Calculated properties

Crystal; Symmetry; System; Theory; Remark; Result
the gas-phase protolysis Pt(CH2CHCH2)2 + HI → Pt(CH2CHCH2)I + CH3CHCH2; -; -; PBE0-D3(BJ)//ωB97X-D3(BJ); the same calculation in ωB97M-V missed its lab check on activation energies; transition-state enthalpy at 298 K (relative to the separated reactants, singlet path, step 2 of 2) -5.1 kJ/mol
α-AlF3; R-3c; Nb on Al's site; r2SCAN with HSE06 band edges; "less sure for a partly filled d or f shell; the host's gap may be too narrow"; "transition level above valence band (+1/0) 6.04 eV; transition level below conduction band (+1/0) 4.48 eV; transition level above valence band (0/-1) 8.72 eV; transition level below conduction band (0/-1) 1.79 eV"
reaction C2H4* → 2 CH2* on Si-terminated PtSi(011) (axes b < a < c) precovered with 15.8 Si per nm²; -; 1.58 nm² of surface per periodic cell; rev-vdW-DF2; "not checked against measurements; the surface itself rearranges; the layer rearranges into a higher form than its reference, and a lower one may exist; the search may have missed a lower arrangement of the layer"; reaction energy (each species adsorbed separately) 0.01 eV
w-GaN:Cr with Cr at 4.17% of cation sites; -; zero external stress, random alloy modelled by one Ga46Cr2N48 SQS; DFT (PBEsol); not checked against measurements; "lattice constant a 3.187 Å; lattice constant c 5.179 Å"
clean Rh(111) surface; -; "surface Rh atom (bonded to 9 Rh, and to Cl of the adsorbate; 0.1 Å above the adsorbate-free surface's top heavy atom) beside intact adsorbed PCl3, areal coverage of 1.01 per square nanometer"; r2SCAN on r2SCAN+rVV10 geometries; at best metastable, as a reacted form is lower; "Bader charge of Rh (ground state) 0.06 e; Bader charge of Rh (with the core hole, counting its charge) -0.06 e"
a single Nb adatom on Ru(0001), with a full layer of H in fcc hollows; -; -; rev-vdW-DF2; "the same calculation in r2SCAN+rVV10 missed its lab check on metal adatoms; the adatom is metastable, as it's lower once it enters or rearranges the surface"; adsorption energy from the free atom (negative if bound) -5.357 eV
clean Si(100)-p(2×2) with buckled dimers; -; "surface Si atom (bonded to 3 Si, and to Cl of the adsorbate; 0.4 Å below the adsorbate-free surface's top heavy atom) beside reacted MoO2Cl2 (split into ClMoO2 (on Si) and Cl (on Si)), areal coverage of 0.85 per square nanometer"; r2SCAN ΔSCF on r2SCAN+rVV10 geometries; "its lab check passed, but had no case like this; other products may be lower"; "core-level Si 2p3/2 binding energy (from the vacuum level of the adsorbate-free surface, calibrated to one measured line) 105.07 eV; core-level Si 2p3/2 binding-energy shift (relative to the substrate's own line) 0.82 eV; initial-state part of the Si 2p3/2 shift (relative to the substrate's own line) 0.60 eV; final-state (screening) part of the Si 2p3/2 shift (relative to the substrate's own line) 0.22 eV"
alpha-Al2O3; -; zirconium–nitrogen complex (Zr(Al)–N(O)), charge -1, C1 symmetry, atom: the defect's N, with 3 Al and 1 Zr as neighbours; DFT (r2SCAN); -; "single-atom (Einstein) wavenumber (stiffest axis, with all other atoms held) 831 cm-1; single-atom (Einstein) wavenumber (middle axis, with all other atoms held) 726 cm-1; single-atom (Einstein) wavenumber (softest axis, with all other atoms held) 545 cm-1"
slab model of the tetragonal HfO2 (101) surface (P42/nmc, free-standing, 6 cation layers); -; indexed on a 3.6 × 3.6 × 5.2 Å cell, with 2 H2O taken up on each face, doped with 2 N for O and 1 O vacancy per 45 Å² cell, dopants in the outermost cation layer at the face with the lower vacuum level before doping; r2SCAN+rVV10; "this method missed its lab check; the doped film is only metastable"; segregation energy from the film's middle (negative if favorable) -1.062 eV per N
hydroxylated wurtzite ZnO(0001) (5.6 bridging OH/nm²); -; "Zn atom (in CH3Zn; bonded to C, and to 2 O of the surface) of the adsorbed product of the step O-H* + ZnMe2 → O-ZnMe* + CH4, areal coverage of 0.92 per square nanometer"; HSE06 ΔSCF on r2SCAN+rVV10 geometries; "not checked against measurements; the slab has an unscreened polarization field; the product may have lower forms"; core-level Zn 2p3/2 binding-energy shift (relative to Zn bonded to 2 C in gaseous ZnMe2) -3.77 eV
α-quartz SiO2(0001) with 9.7 geminal silanols per nm², after adding 2.8 HF per nm²; -; one impact of a neutral 25 eV Ar atom, incident along the normal, on a line that passes 1.49 Å from H 2.4 Å above the top and 1.65 Å from O 1.6 Å above the top, slab at 0 K, at the moment of the greatest force on the projectile; RPBE on r2SCAN geometries; "not checked against measurements; one trajectory, not a mean"; potential energy (relative to the slab at rest and the projectile far away) 9.87 eV
a-La2Si2O7; -; reaction La-O + NH3 → La-NH2 + H-O of one molecule with one La-O bond, for one 2.36 Å La–O bond chosen for its low-energy transition state, attacked La coordinated by 7 O, leaving O by 3 La, La–O–La angles 109° and 110° to that bond; PBE0-D3(BJ) on r2SCAN+rVV10 geometries; "the same calculation in r2SCAN+rVV10 missed its lab check on reaction energies; a learned potential made the glass; other bonds change too; the search is unsure in glasses with a metal; the attacked bond doesn't fully break"; reaction energy (from the free gas and the empty glass, negative if favourable) -0.46 eV
the gas-phase dissociation Hf(OMe)4(NMe3)⁺ (in loosely held pieces) → Hf(OMe)3(NMe3)⁺ + OCH3; -; -; ωB97M-V//ωB97X-D3(BJ); not checked against measurements; dissociation energy at 0 K 1.24 eV
Pt(CH3)(CO)2(ads) → Pt(CO)2(ads) + CH3(ads) on Pt(111); -; -; rev-vdW-DF2; "the barrier may be too low, as DFT didn't follow the whole path; an earlier saddle may be higher"; "Pt-C distance in the transition state (breaking bond) 2.73 Å; magnitude of the transition state's imaginary frequency (rigid slab) 95 cm-1; net Bader charge on the adsorbate in the transition state 0.09 e; zero-point correction to the forward barrier 0.00 eV"
bare MgO(100); -; one impact of a neutral 35 eV Ar atom, incident along the normal, aimed at a point 0.1 Å from the middle of the widest gap between the top atoms, on a line that passes 1.40 Å from O at the top and 1.45 Å from Mg at the top, slab at 0 K; r2SCAN molecular dynamics; "not checked against measurements; the total energy wasn't well conserved; one trajectory, not a mean"; "kinetic energy of the reflected Ar 7.28 eV; share of its energy that the reflected Ar keeps 20.8 %"
H interstitial near where HfO2 meets the (110) face of GaAs; -; 0.0 Å into the GaAs from interface 2, the lower (110) face of GaAs against HfO2, bonded to 1 H at charge +1, bonded to 1 Hf at charge -1; hybrid DFT (HSE06); "one site in one model; the defect moves or rebonds away from this site; this method missed its lab check; includes rebonding"; mass-weighted displacement ΔQ between the charge states (+1/-1) 13.2 amu^½ Å